| compound | case | functional | remark | result |
|---|---|---|---|---|
| bare CoSi2(111), ending in a Si-Co-Si trilayer | Cl atom (in Cl2OW; bonded to W) of reacted WOCl4 (split into Cl2OW (on Co and Si), Cl (on Si) and Cl (on Co and Si)), coverage 0.91 per nm² | PBEsol ΔSCF on r2SCAN+rVV10 geometries | not checked against measurements; other products may be lower | Cl 2p3/2 binding energy shift relative to Cl bonded to W in gas-phase WOCl4 (work function of the adsorbate-free surface added) -2.80 eV |
| clean Mo(110) | Cl atom (bonded to W, and to 3 Mo of the surface; one of 2 alike) of intact adsorbed WOCl4, adsorbed at an areal density of 0.89/nm² | PBEsol ΔSCF on r2SCAN+rVV10 geometries | not checked against measurements; partly dissociated, with a bond stretched by over 18%; at best metastable, as a reacted form is lower | Cl 2p3/2 binding energy shift relative to Cl bonded to W in gas-phase WOCl4 (work function of the adsorbate-free surface added) -1.75 eV |
| clean (10-10) surface of GaN | Cl atom (bonded to Ga of the surface) of reacted Cl2 (split into Cl (on N) and Cl (on Ga)), adsorbed at an areal density of 1.01/nm² | r2SCAN ΔSCF on r2SCAN+rVV10 geometries | not checked against measurements; other products may be lower | ΔBE(Cl 2p3/2) vs. Cl bonded to Cl in Cl2(g) -4.52 eV; ΔBE_initial(Cl 2p3/2) vs Cl bonded to Cl in gas-phase Cl2 -2.49 eV; final-state contribution to the Cl 2p3/2 core-level shift relative to Cl bonded to Cl in gas-phase Cl2 -2.03 eV |
| hydroxylated monoclinic HfO2(-111), with 2.3 terminal OH and 2.3 bridging OH per nm² | Cl atom (bonded to Si; accepting an H bond from O) of intact adsorbed SiMe2Cl2, coverage 0.76 per nm² | r2SCAN ΔSCF on r2SCAN+rVV10 geometries | not checked against measurements; partly dissociated, with a bond stretched by over 18%; at best metastable, as a reacted form is lower | core-level Cl 2p3/2 binding-energy shift (relative to Cl bonded to Si in gaseous SiMe2Cl2) -1.70 eV; initial-state part of the Cl 2p3/2 shift (relative to Cl bonded to Si in gaseous SiMe2Cl2) -0.50 eV; final-state (screening) part of the Cl 2p3/2 shift (relative to Cl bonded to Si in gaseous SiMe2Cl2) -1.20 eV |
| zinc-blende ZnS(110) with as many H2S as top-layer Zn, one in three dissociated to SH and H | Cl atom (in Cl4Hf; bonded to Hf, and to Zn of the surface) of reacted HfCl4 (turned into Cl4H2HfS (with H2S from the slab, on S and Zn)), adsorbed at an areal density of 0.82/nm² | r2SCAN ΔSCF on r2SCAN+rVV10 geometries | not checked against measurements; the surface is metastable, as it has a lower form; other products may be lower | EB(Cl 2p3/2) − EB(Cl 2p3/2, Cl bonded to Hf in HfCl4 gas) -2.51 eV; initial-state term of ΔEB(Cl 2p3/2) relative to Cl attached to Hf in HfCl4 gas -0.86 eV; final-state effect on the Cl 2p3/2 core-electron binding energy shift from Cl bonded to Hf in gaseous HfCl4 -1.65 eV |
| fluorinated wurtzite ZnO(0001), with 5.6 bridging F per nm² | Cl atom (bonded to 3 Zn of the surface) of reacted SiMe3Cl (split into C3H9FSi (with F from the slab, with no bond to the surface) and Cl (on Zn)), adsorbed at an areal density of 0.92/nm² | r2SCAN ΔSCF on r2SCAN+rVV10 geometries | not checked against measurements; the slab has an unscreened polarization field; other products may be lower | Cl 2p3/2 binding energy shift relative to Cl bonded to Si in gas-phase trimethylchlorosilane -1.02 eV; initial-state part of the Cl 2p3/2 shift (relative to Cl bonded to Si in gaseous SiMe3Cl) 0.85 eV; final-state (screening) part of the Cl 2p3/2 shift (relative to Cl bonded to Si in gaseous SiMe3Cl) -1.87 eV |
| O-covered Ir(111) (0.25 ML, fcc sites, 2×2) | Cl atom (bonded to In) of intact adsorbed InCl3, adsorbed at an areal density of 0.98/nm² | RPBE ΔSCF on r2SCAN+rVV10 geometries | not checked against measurements; partly dissociated, with a bond stretched by over 18% | Cl 2p3/2 binding energy shift relative to Cl bonded to In in gas-phase InCl3 (work function of the adsorbate-free surface added) -2.54 eV |
| clean Al(111) | Cl atom (bonded to 2 Al of the surface) of reacted ClF3 (split into Cl (on Al) and 3 × F (on Al)), adsorbed at an areal density of 0.91/nm² | RPBE ΔSCF on r2SCAN+rVV10 geometries | not checked against measurements; other products may be lower | Cl 2p3/2 BE shift from Cl with 3 bonded F neighbors in ClF3 vapor (WF of the adsorbate-free surface added) -9.26 eV |
| bare 4H-SiC(11-20) | Cl atom (bonded to Si of the surface) of reacted SiCl4 (split into Cl3Si (on C and Si) and Cl (on Si)), coverage 0.93 per nm² | PBEsol ΔSCF on r2SCAN+rVV10 geometries | not checked against measurements; other products may be lower | EB(Cl 2p3/2) − EB(Cl 2p3/2, Cl bonded to Si in SiCl4 gas) -2.46 eV |
| clean Au(111) | Cl atom (bonded to 3 Au of the surface) of the adsorbed product of the step MoO2Cl2 → MoO2Cl* + Cl*, adsorbed at an areal density of 0.86/nm² | PBEsol ΔSCF on r2SCAN+rVV10 geometries | not checked against measurements; the real surface's full reconstruction is left out; the product may have lower forms | Cl 2p3/2 binding energy shift relative to Cl bonded to Mo in gas-phase MoO2Cl2 (work function of the adsorbate-free surface added) -3.68 eV |
| hydroxylated α-cristobalite SiO2(101) (single silanols, 4.9 OH/nm²) | Cl atom (in Cl2HOV; bonded to V; one of 2 alike) of the adsorbed product of the step O-VCl3* + H2O + H2O → O-VCl2(OH)* + HCl + H2O (earlier: VCl4 binds at O-H and loses Cl as HCl), adsorbed at an areal density of 0.61/nm² | PBEsol ΔSCF on r2SCAN+rVV10 geometries | not checked against measurements; the product may have lower forms | EB(Cl 2p3/2) − EB(Cl 2p3/2, Cl bonded to H in HCl gas) -2.87 eV |
| clean (100) surface of TiN | Cl atom (in Cl3Si; bonded to Si, and to Ti of the surface; one of 4 alike) of the adsorbed product of the step Si2Cl6 → SiCl3* + SiCl3* (SiCl3 = trichlorosilyl), adsorbed at an areal density of 0.86/nm² | PBEsol ΔSCF on r2SCAN+rVV10 geometries | not checked against measurements; the product may have lower forms | Cl 2p3/2 binding energy shift relative to Cl bonded to Si in gas-phase Si2Cl6 (work function of the adsorbate-free surface added) -3.74 eV |